Calculated properties

Q: What does rVV10 give for CdGe2Br6 [P-3m1]?
A: The Voigt–Reuss–Hill shear modulus is 9.72 GPa, the aggregate Young's modulus Y (VRH) is 25.36 GPa, the elastic constant C11 is 44.82 GPa, the elastic constant C12 is 16.99 GPa and the elastic constant C13 is 12.54 GPa.

Q: What does MACE-MPA-0 (machine-learned potential) give for wurtzite MgO [P63mc] (on the lattice of ZnO)?
A: The Voigt–Reuss–Hill shear modulus is 52.58 GPa, the aggregate Young's modulus Y (VRH) is 135.7 GPa, the elastic constant C11 is 191.9 GPa, the elastic constant C12 is 84.91 GPa, the elastic constant C13 is 66.08 GPa and the elastic constant C33 is 160.3 GPa.
In the lab, unstrained MgO (cubic, Fm-3m) shows a Young's modulus of 320 GPa. In the lab, unstrained MgO (periclase, Fm-3m) shows a shear modulus of 130.3 GPa (298 K).

Task: estimate the MACE-MPA-0+D3(BJ) (machine-learned potential) result for Mg2Cd2CaZnSe6 [Cm].
Answer: Voigt–Reuss–Hill shear modulus 10.80 GPa, aggregate Young's modulus Y (VRH) 30.02 GPa, νH 0.390, isotropic aggregate VP 3.756 km/s, polycrystalline transverse sound velocity 1.594 km/s and θD from elastic constants 177.2 K

Task: estimate the PET-MAD-S 1.6 (machine-learned potential) result for InGaAl3As5 [R3m].
Answer: Voigt–Reuss–Hill shear modulus 36.37 GPa, aggregate Young's modulus Y (VRH) 91.81 GPa, elastic constant C11 118.7 GPa, elastic constant C12 40.10 GPa, elastic constant C13 32.58 GPa and elastic constant C33 131.3 GPa